Computed values

ordered Ga0.5Al0.5Sb (space group P-4m2), (001)-plane biaxial strain: -2%
functional: PET-OMAD-S (machine-learned potential)
energy relative to the unstrained cell: 5.604 meV/atom
mean in-plane stress, positive in tension: -1.587 GPa

SnGe2SiO8 (space group C2/m), +3% biaxial strain in the (001) plane
functional: MACE-MPA-0 (machine-learned potential)
energy relative to the unstrained cell: 20.21 meV/atom
mean in-plane stress, positive in tension: 10.59 GPa

Ti4HfCN4 (space group R3m), +2% uniaxial strain along [11-20]
functional: GFN1-xTB (tight binding)
energy relative to the unstrained cell: 3.427 meV/atom
uniaxial stress, positive in tension: 5.227 GPa

LiMg2Pt (space group Fm-3m), (111)-plane biaxial strain: +2%
functional: PET-OMAD-S (machine-learned potential)
energy relative to the unstrained cell: 6.227 meV/atom
mean in-plane stress, positive in tension: 3.019 GPa

Pb3SnSe4 (space group P4/mmm), [110] axis strained uniaxially by +0.8%
functional: PBE
energy relative to the unstrained cell: 0.621 meV/atom
uniaxial stress, positive in tension: 0.853 GPa

GST-124 (space group R-3m), (0001)-plane biaxial strain: +1%
functional: MACE-MPA-0 (machine-learned potential)
energy relative to the unstrained cell: 0.796 meV/atom
mean in-plane stress, positive in tension: 0.403 GPa

AgBiPCl, nanosheet, under an in-plane biaxial strain of -1%
functional: PBEsol
energy relative to the unstrained cell: 1.600 meV/atom
mean in-plane stress, positive in tension: -0.621 N/m

Sn4SiGe3 (space group P3m1), +3% biaxial strain in the (0001) plane, other dimensions held
functional: PBE
energy relative to the unstrained cell: 17.88 meV/atom
mean in-plane stress, positive in tension: 3.083 GPa

HfGe2TiO8 (space group C2/m), under biaxial strain of +2% in the (010) plane, other dimensions fixed
functional: PET-OMat-S (machine-learned potential)
energy relative to the unstrained cell: 10.49 meV/atom
mean in-plane stress, positive in tension: 7.322 GPa

ordered Ge0.25Si0.75 (space group P3m1), (0001)-plane biaxial strain: +1.2%
functional: Tersoff (force field)
energy relative to the unstrained cell: 3.780 meV/atom
mean in-plane stress, positive in tension: 2.407 GPa

Ti2CO (space group R-3m), (11-20)-plane biaxial strain: +2%
functional: MACE-MPA-0 (machine-learned potential)
energy relative to the unstrained cell: 10.18 meV/atom
mean in-plane stress, positive in tension: 7.716 GPa

tetramanganese nitride (space group Pm-3m), (111)-plane biaxial strain: +1.2%
functional: PET-OMat-S (machine-learned potential)
energy relative to the unstrained cell: 2.930 meV/atom
mean in-plane stress, positive in tension: 3.602 GPa